DFT results

monoclinic WCa2O5 in No. 14 by r²SCAN+rVV10 -> mass per unit volume 5.63 g/cm^3, energy relative to competing phases 35 meV per atom, energy of cohesion 6.38 eV/atom
orthorhombic tritantalum pentanitride in No. 63 by Boltzmann equation in the hybrid HSE06 -> relative coherence contribution to the lattice thermal conductivity at 300 K (BTE, HSE06) 2.79 %, HSE06 Boltzmann-transport lattice thermal conductivity anisotropy (highest/lowest direction) at 300 K 1.53, lattice contribution to the thermal conductivity at 300 K, minimized over direction (Boltzmann equation, HSE06 hybrid functional) 11.69 W/m·K, mean frequency-normalised phonon linewidth at 300 K from HSE06 Boltzmann transport 1.78 %, average lattice thermal conductivity at 300 K (HSE06) 14.8 W/m·K
orthorhombic NaLaC2O6 in No. 26, (112) surface plane by r2SCAN meta-GGA -> surface energy σ 0.66 J/m²
PrVO4 in P21/c by r2SCAN meta-GGA -> heat of formation -3.23 eV/atom